compound, symmetry, theory, result
Ba2MgSe3, Pnma, G₀W₀@r2SCAN, quasi-particle gap from single-shot GW 3.63 eV
Gd₂Cr₃O₁₂, C2/c, r²SCAN, theoretical density 4.96 g/cm³; signed distance to the hull of all other phases (positive above) 31 meV per atom; atomization energy per atom 5.52 eV atom⁻¹